Formula; Space group; System; Theory; Remark; Result; observed
Mg-Hf co-doped wurtzite AlN with 8.33% Mg and 8.33% Hf on the cation sites; -; (0001) film at -2% biaxial strain, one quasi-random Al40Mg4Hf4N48 cell; r2SCAN; not checked against measurements; "lattice constant a 3.111 Å; lattice constant c 5.078 Å"; -
anatase TiO2 with 1 Er for Ti and 1 Ta for Ti in 8 formula units; -; lowest arrangement found, stress-free, space group P1, the ideal anatase cell's axes a ≤ b; LDA; not checked against measurements; "a 3.762 Å; b-axis lattice constant 3.803 Å; lattice parameter c 9.953 Å; volume per f.u. 35.59 Å^3; largest absolute difference between a cell angle and 90° 0.5 deg"; -
Mg-Zr co-doped wurtzite AlN with 16.7% Mg and 16.7% Zr on the cation sites; -; stress-free, one quasi-random Al32Mg8Zr8N48 cell; r2SCAN; not checked against measurements; "lattice constant a 3.247 Å; lattice constant c 5.052 Å"; -
Zr-doped polar orthorhombic (Pca2_1) HfO2 with Zr on 25% of cation sites, the dopants filling adjacent cation planes normal to the polar phase's c axis in turn; -; stress-free, Hf24Zr8O64 cell; r2SCAN; -; "lattice constant a 5.257 Å; b lattice parameter 5.040 Å; lattice constant c 5.069 Å"; -
Be-Si co-doped wurtzite GaN with 12.5% Be and 12.5% Si on the cation sites; -; stress-free, one quasi-random Ga36Be6Si6N48 cell; r2SCAN; not checked against measurements; "lattice constant a 3.111 Å; lattice constant c 5.068 Å"; -
intermetallic Sc5Rh2In4; Pbam, orthorhombic; axes c < a < b; r2SCAN; -; "a 7.672 Å; b lattice parameter 17.568 Å; lattice parameter c 3.341 Å"; -
periodic (001) heterostructure of rutile-structured TiO2 and ZrO2; -; 3 and 1 cation planes in turn, stress-free, space group Imma, the ideal rutile cell's axes a ≤ b; r2SCAN+rVV10; not checked against measurements; "a 4.664 Å; b-axis lattice constant 4.664 Å; lattice parameter c 3.040 Å; volume per f.u. 33.05 Å^3; largest absolute difference between a cell angle and 90° 1.4 deg"; -
polar orthorhombic HfO2 (space group 29) with cation-site Al at 6.25% and compensating O vacancies on 1.56% of the O sublattice; -; (001) film at -3% biaxial strain, one quasi-random Hf30Al2O63 cell; r2SCAN+rVV10; not checked against measurements; "lattice constant a 5.066 Å; b lattice parameter 4.848 Å; lattice constant c 5.129 Å"; -
polar Pca2₁ phase of Hf0.5Zr0.5O2 with 3.12 cat.% La and 3.12 cat.% Ta; -; stress-free, one quasi-random Hf15Zr15LaTaO64 cell; r2SCAN; not checked against measurements; "lattice constant a 5.282 Å; b lattice parameter 5.069 Å; lattice constant c 5.096 Å"; -
wurtzite ZnO with Mg on 66.7% of the cation sites; -; (0001) film at 0% biaxial strain, one quasi-random Mg32Zn16O48 cell; r2SCAN; not checked against measurements; "lattice constant a 3.263 Å; lattice constant c 5.120 Å"; -
layered h-GaN (constrained to planar sheets); -; clamped to the wurtzite phase's (0001) plane at +1% biaxial strain; LDA; not checked against measurements; "lattice constant a 3.184 Å; lattice constant c 4.913 Å"; -
polar orthorhombic (Pca21) ZrO2 with Gd on 6.25% of the cation sites and compensating vacancies on 1.56% of the O sites; -; (001) film at -2% biaxial strain, one quasi-random Zr30Gd2O63 cell; PBEsol; not checked against measurements; "lattice constant a 5.157 Å; b lattice parameter 4.975 Å; lattice constant c 5.184 Å"; -
(Sc, F) co-doped rutile TiO2 with 1 Sc replacing Ti and 1 F replacing O in 16 formula units; -; lowest arrangement found, stress-free, space group Cm, the ideal rutile cell's axes a ≤ b; r2SCAN+rVV10; not checked against measurements; "a 4.601 Å; b-axis lattice constant 4.601 Å; lattice parameter c 2.967 Å; volume per f.u. 31.39 Å^3; largest absolute difference between a cell angle and 90° 0.3 deg"; -
a (100) superlattice of rutile TiO2 and HfO2; -; 2 and 2 cation planes in turn, stress-free, space group Pc, the ideal rutile cell's axes; r2SCAN+rVV10; not checked against measurements; "a 4.698 Å; b-axis lattice constant 4.692 Å; lattice parameter c 3.124 Å; volume per f.u. 34.44 Å^3; largest absolute difference between a cell angle and 90° 0.1 deg"; -
AlN in the flat-layer P6_3/mmc-type hexagonal structure (planarity imposed), with Ca on 8.33% and Ti on 8.33% of cation sites; -; stress-free, one quasi-random Al40Ca4Ti4N48 cell; LDA; not checked against measurements; "lattice constant a 3.345 Å; lattice constant c 4.182 Å"; -
polar orthorhombic (Pca21) Hf0.5Zr0.5O2 with Al on 12.5% of the cation sites, Ge on 6.25% of the cation sites and compensating vacancies on 3.12% of the O sites; -; stress-free, one quasi-random Hf13Zr13Al4Ge2O62 cell; r2SCAN+rVV10; "not checked against measurements; the polar phase is strongly distorted"; "lattice constant a 5.274 Å; b lattice parameter 4.965 Å; lattice constant c 5.055 Å"; -
h-BN-like AlN with 16.7% In substitution on the cation sublattice, layers constrained to be planar; -; clamped to the wurtzite phase's (0001) plane at +2% biaxial strain, one quasi-random Al40In8N48 cell; LDA; not checked against measurements; "lattice constant a 3.216 Å; lattice constant c 4.482 Å"; -
Ca-Zr co-doped wurtzite AlN with 8.33% Ca and 8.33% Zr on the cation sites; -; (0001) film at -2% biaxial strain, one quasi-random Al40Ca4Zr4N48 cell; r2SCAN+rVV10; not checked against measurements; "lattice constant a 3.142 Å; lattice constant c 5.127 Å"; -
perovskite CaTiO3 supercell of 8 formula units with 2 O replaced by N and another 1 O removed; -; lowest arrangement found, stress-free, space group P1, pseudocubic axes a ≤ b ≤ c; r2SCAN+rVV10; not checked against measurements; "a 3.816 Å; b-axis lattice constant 3.819 Å; lattice parameter c 3.830 Å; volume per f.u. 55.82 Å^3; average cation–anion–cation bond angle between linked octahedra 154.6 deg; largest absolute difference between a cell angle and 90° 0.6 deg"; -
NaCl-type Zn0.67Mg0.33O with Y on 8.33% of cation sites, compensated by 4.17% cation-site vacancies; -; stress-free, one quasi-random Zn26Mg16Y4O48 cell; PBEsol; not checked against measurements; lattice constant a 4.306 Å; -
wurtzite-structure AlN alloyed with La at 8.33% cation-site occupancy, La atoms filling entire columns along c; -; stress-free, Al44La4N48 cell; r2SCAN; not checked against measurements; "lattice constant a 3.173 Å; lattice constant c 5.108 Å"; -
rock salt AlN with Lu on 25% of the cation sites; -; stress-free, one quasi-random Al36Lu12N48 cell; r2SCAN; not checked against measurements; lattice constant a 4.267 Å; -
zinc-blende phase of AlN in which calcium substitutes for 4.17% of the cations and oxygen for 4.17% of the anions; -; stress-free, one quasi-random Al46Ca2N46O2 cell; LDA; not checked against measurements; lattice constant a 4.371 Å; -
intermetallic CaSn3; Pm-3m, cubic; -; PBEsol; the lattice has imaginary phonons at 295 K in one or more functionals; a 4.689 Å; a = 4.74 Å (cP4)